DFT results

VHfO4 in No. 12; r2SCAN+U; mass-specific isochoric heat capacity at 298 K 0.380 kJ/(kg K)
CaSiN2 in Pbca; r²SCAN; one-dimensional r.m.s. amplitude of vibration of calcium atoms at 298 K 0.095 angstrom; one-dimensional r.m.s. amplitude of vibration of silicon atoms at 298 K 0.057 angstrom; one-dimensional r.m.s. amplitude of vibration of nitrogen atoms at 298 K 0.082 angstrom
BiMnS2Br in C2/m; r2SCAN and PBEsol+U; maximum polar-mode LO frequency ωLO 311 cm⁻¹
CoLaSeO6 in No. 149; r2SCAN and r2SCAN+U (remark: signs depend on the cell's orientation); r22 -0.82 pm/V; r41 -0.32 pm/V
ZnSrOSe in No. 186; r²SCAN; highest phonon frequency ω_max 604 cm⁻¹; average phonon frequency ⟨ω⟩ 202 cm⁻¹; Debye temperature from the first moment of the phonon density of states 387 K; largest phonon DOS gap 120 cm⁻¹; ZPVE 37.5 meV atom⁻¹; mass-specific isochoric heat capacity at 298 K 0.363 kJ/(kg K)
beta-SeO2 in No. 26, conduction-band electrons; HSE06 + SOC; thermopower S with 1e+18 carriers/cm³ at 300 K -618 μV/K; thermopower S with 1e+19 carriers/cm³ at 300 K -421 μV/K; thermopower S with 1e+20 carriers/cm³ at 300 K -228 μV/K; thermopower S with 1e+21 carriers/cm³ at 300 K -72 μV/K
Ba5P2O2 in No. 69; r2SCAN+rVV10; highest phonon frequency ω_max 390 cm⁻¹; average phonon frequency ⟨ω⟩ 143 cm⁻¹; Debye temperature from the first moment of the phonon density of states 275 K; largest phonon DOS gap 0 cm⁻¹; ZPVE 26.6 meV atom⁻¹; mass-specific isochoric heat capacity at 298 K 0.272 kJ/(kg K)
scheelite-type VYO4, free holes; HSE06 + SOC; highest power factor normalised by the relaxation time at 300 K 21 ×10¹⁰ W/(m K² s); highest power factor normalised by the relaxation time at 600 K 38 ×10¹⁰ W/(m K² s); highest power factor normalised by the relaxation time at 900 K 43 ×10¹⁰ W/(m K² s)